Simulation summary

With GGA-PBEsol, we obtain for Y3AsO6 (R-3) (remark: without LO-TO splitting) a top optical phonon of 561 cm-1. With GGA-PBEsol, we obtain for Nb4W2CoAl (R-3m) (remark: without LO-TO splitting) a top optical phonon of 320 cm-1. With PET-OMat-S (machine-learned potential), we obtain for Mo3InC2 (P63/mmc) (remark: without LO-TO splitting) a top optical phonon of 567 cm-1. Calculations on C14H18Cu2Cl4N2 (C2/m) with rVV10 (remark: without LO-TO splitting) yield a top optical phonon of 3116 cm-1.